compound, space group, system, functional, result
ordered Hg₀.₇₅Cd₀.₂₅Te(110) surface, #215, "Hg₂Te₂ termination above HgCdTe₂ and, on the other side, HgCdTe₂ termination above Hg₂Te₂", r2SCAN+rVV10, averaged surface energy E_surf 0.29 J/m²; azimuthally averaged mean surface stress (tensile > 0) 0.3 N/m
aluminum selenide AlSe, #12, -, r2SCAN+rVV10, E_exf per unit area 13.7 meV Å⁻²; energy per atom required to isolate a layer from the bulk 48 meV/atom; ionization potential (IP) of the isolated layer 5.50 eV; monolayer electron affinity χ 3.14 eV